Simulation summary

Q: What does SCAN give for HfSi3C2Ge2 in P3m1?
A: The density of states within about 0.2 eV of the Fermi energy is 0.255 states/eV per atom.